Calculated properties

an interstitial O2 molecule in amorphous Ga-Zn oxide (Ga:Zn = 1:1), at a site beside a void where it rests at charge 0 as a triplet O2 molecule, with O bonded to no metal, and O bonded to Zn at 2.39 Å by DD-PBE0 (remark: a learned potential made the glass; not checked against measurements, and a related check on crystals missed; one site in one model) => Ec − ε(2-/0) 1.61 eV, Ec − ε(-/0) 1.47 eV, Ec − ε(2-/-) 1.75 eV
the gas-phase dissociative ionization e⁻ + HfCpF → HfF + Cp⁺ + 2 e⁻ by PBE0-D3(BJ)//ωB97X-D3(BJ) (remark: not checked against measurements) => thermochemical onset at 0 K 12.59 eV
the reaction Ta(CH2)(CH3)2Cl2* → Ta(CH3)2Cl2* + CH2* on Al-terminated Al3Ta(110) by r²SCAN+rVV10//rev-vdW-DF2 (remark: this method puts whole depositions too far uphill) => reaction energy with each species adsorbed separately -0.48 eV
C15 LaOs2, relaxed using the r2SCAN functional by r²SCAN+SOC + Boltzmann transport with a constant mean free path (remark: the same calculation in r2SCAN missed its lab check) => ordinary Hall effect (OHE) coefficient at 295 K (weak field, negative for electrons) 1.32 ×10⁻¹⁰ m³/C
Ge dangling bond back-bonded to two Ge and one O near the Al2O3/Ge(001) interface, 0.3 Å into the Ge from interface 2, the lower (001) face of Ge against Al2O3, total charge 0, reaction: Ge• + H2 → Ge-H + H by r2SCAN (remark: one path at one site in one model; the released atom ends up bonded, not free; an end point may not be fully relaxed; the path dips below its start; not checked against measurements) => energy of reaction (final minus initial state) 0.28 eV
monoclinic ZrO2 (P2_1/c, #14), Pt_i center by r2SCAN => r_min(Pt–O), charge state q = +3 1.95 Å, r_min(Pt–O), charge state q = 0 1.99 Å
bare Mo(110) versus amorphous Si3N4 with 4.3 NH2 and 4.3 NH per nm², initial uptake of Mo(CO)6 after the inhibitor hexafluoroacetylacetone (enol) (100 Pa; a full layer wherever it stays), precursor at 10 Pa by transition-state theory on optB88-vdW//r²SCAN+rVV10 (no better than guessing on published processes) (remark: r2SCAN+rVV10 missed its lab check on sticking probabilities; first steps on ideal surfaces, not a film's selectivity; one patch of a glass that a learned potential made; the slab has a lower form; this approach missed its lab check on selectivity; uptake on Mo(110) is rough) => orders of magnitude by which uptake on Mo(110) is faster than on Si3N4 at 150 °C -22.1, orders of magnitude by which uptake on Mo(110) is faster than on Si3N4 at 250 °C -18.2, orders of magnitude by which uptake on Mo(110) is faster than on Si3N4 at 350 °C -15.6
transformation of SiF2(OH)(CH3) plus H2O into CH4 plus SiF2(OH)2 under aqueous conditions, in pure water, 1 M undissociated molecules, continuum solvation only by ωB97M-V/SMD//B3LYP-D4 (remark: checked against only a few measurements) => Gibbs free energy of reaction at 25 °C -88.0 kJ/mol, Eel(products) − Eel(reactants) -77.3 kJ/mol
molybdenum phosphide (Mo8P5) (Pm, #6) by RPBE//rev-vdW-DF2 (remark: not checked against measurements) => ΔGf at T = 200 °C (harmonic, reference states: solid Mo, black P) -0.483 eV/atom, ΔGf at T = 300 °C (harmonic, reference states: solid Mo, black P) -0.481 eV/atom, ΔGf at T = 400 °C (harmonic, reference states: solid Mo, black P) -0.479 eV/atom
Ta(NtBu)(NEt2)3 adsorbed on bare TiN(100), undissociated, 0.56 molecules/nm² by r²SCAN+rVV10 => E_def,surf 0.75 eV, E_def(adsorbate) 2.89 eV, interaction energy (E_int) of the distorted fragments, adsorbate and surface -5.44 eV, dispersion component of the adsorption energy from the nonlocal correlation functional -1.67 eV
gas-phase ion-pair formation e⁻ + TaCl(OMe) → Ta(OMe)⁺ + Cl⁻ + e⁻ by ωB97M-V//ωB97X-D3(BJ) (remark: not checked against measurements; a ground state's spin is unsure; spin-contaminated) => thermochemical onset at 0 K 8.48 eV
intermetallic Sc3MgRu2 (P4/mmm, #123) by TASK (remark: not checked against measurements) => Fermi surface area (both spin channels included) 24.3 Å⁻², mean Fermi velocity vF 6.21 ×10⁵ m/s, density of states at the Fermi level 0.494 states/(eV atom)
the gas-phase ion-pair formation e⁻ + AlH(SMe) → AlH⁺ + SMe⁻ + e⁻ by CCSD(T)//ωB97X-D3(BJ) (remark: not checked against measurements) => thermochemical onset at 0 K 8.84 eV
pair of neutral Cl and K atoms in vacuum, lowest electronic state found, head-on collision, vs. center-of-mass energy by scalar-relativistic Hartree-Fock (remark: not checked against measurements) => minimum interatomic separation R_min in a collision at 1 eV 1.952 Å, minimum interatomic separation R_min in a collision at 3 eV 1.852 Å, minimum interatomic separation R_min in a collision at 10 eV 1.637 Å, minimum interatomic separation R_min in a collision at 30 eV 1.313 Å, minimum interatomic separation R_min in a collision at 100 eV 0.979 Å, minimum interatomic separation R_min in a collision at 300 eV 0.713 Å
hydroxylated m-HfO2(-111) with terminal and bridging OH coverages of 2.3 and 2.3 nm⁻², Si atom (bonded to 3 H and Si) of intact adsorbed Si2H6, areal coverage of 0.76 per square nanometer by HSE06 ΔSCF on r²SCAN+rVV10 geometries (remark: not checked against measurements) => Si 2p3/2 BE shift (reference: Si attached to Si and 3 H in Si2H6 vapor) -1.81 eV
initially bare Si0.5Ge0.5(100), with buckled dimers (p(2×2)), after adsorbing 6.5 HCl per nm², 1.23 nm^2 surface supercell by r²SCAN+rVV10 (remark: a rebuilt layer, which a real surface needn't reach; from a provisional projection; one random arrangement of the alloy) => avg. ICOHP of intact Si–Ge/Si–Si back bonds, before modification, surface Si binding 1 added H -5.41 eV, average ICOHP per intact back bond to Ge or Si on the modified surface, for surface Si coordinated by 1 added H -5.50 eV
the Al adatom on Al-terminated D022 Al3Nb(103), ideal cut, lowest-energy termination by PBEsol (remark: not checked against measurements; uses lower magnetic states in which it wasn't relaxed; this ideal face wouldn't be stable in equilibrium) => effective formation energy for the stoichiometric composition of the bulk at 300 °C, relative to that bulk 0.10 eV
amorphous In-Ga-O with In:Ga = 3:1, In atom (neighbours O at 2.07, 2.16, 2.18, 2.31 and 2.37 Å; nearest metal In at 3.23 Å; 2.38 Å from the defect) at an O vacancy (charge +1; the missing O was bonded to 4 In; nearest metals In at 2.2 Å, In at 2.3 Å, In at 2.3 Å, In at 2.4 Å and In at 3.6 Å) by HSE06 on r²SCAN geometries (remark: not checked against measurements; a learned potential made the glass; it may ionize in a larger cell; this method's Ga and In couplings were 30 to 70% too small in two measured radicals; the isotropic part lacks core polarization; this form is never the stable one in HSE06) => isotropic part of the ¹¹⁵In hyperfine tensor 402 MHz, principal hyperfine parameter Aii of ¹¹⁵In (smallest in magnitude) 389 MHz, principal value of A(¹¹⁵In) with the second-largest magnitude 389 MHz, ¹¹⁵In hyperfine interaction along the principal axis of strongest coupling 429 MHz
polar orthorhombic (Pca21) Hf0.5Zr0.5O2 with uncompensated vacancies on 4.69% of the O sites, stress-free, one quasi-random Hf16Zr16O61 cell by r²SCAN+rVV10 (remark: not checked against measurements) => a 5.246 Å, cell parameter b 5.041 Å, cell parameter c 5.033 Å
electron-induced loss of a singly charged fluorine cation from gas-phase AlF2Cl leaving neutral AlFCl and 2 free electrons by CCSD(T)//ωB97X-D3(BJ) (remark: not checked against measurements) => thermochemical onset at 0 K 24.01 eV
pair of neutral K and Cu atoms in vacuum, lowest-energy electronic solution found, vs. two non-interacting atoms by scalar-relativistic r²SCAN (remark: not checked against measurements) => E_int at R = 1.1 Å 45.53 eV, E_int at R = 1.2 Å 28.90 eV, E_int at R = 1.3 Å 18.16 eV, E_int at R = 1.4 Å 11.31 eV, E_int at R = 1.5 Å 6.964 eV, E_int at R = 1.6 Å 4.193 eV
Ga2O3 (amorphous), O atom (bonded to 3 Ga at 1.86 to 2.16 Å), quenched structure 4, no defects by r2SCAN (remark: such values missed their lab check; a learned potential made the glass) => ¹⁷O NMR quadrupolar coupling parameter C_Q 3.39 MHz, quadrupolar asymmetry parameter ηQ 0.30
gas-phase DI channel e⁻ + SiClI3 → 2e⁻ + SiI3⁺ + Cl by ωB97M-V//ωB97X-D3(BJ) (remark: not checked against measurements) => thermochemical onset at 0 K 11.58 eV
amorphous In-Ga-Zn oxide (In:Ga:Zn = 2:1:3), In atom (bonded to 5 O; 3.78 Å from the defect) at an O vacancy (charge 0; the missing O was bonded to 2 In and 1 Zn; nearest metals Zn at 1.7 Å, In at 1.9 Å, In at 2.1 Å, In at 3.3 Å and Zn at 3.5 Å) by HSE06 on r²SCAN geometries (remark: such values missed their lab check, which had only other elements; a learned potential made the glass; it may ionize in a larger cell) => nuclear quadrupole interaction constant C_Q(¹¹⁵In) -173 MHz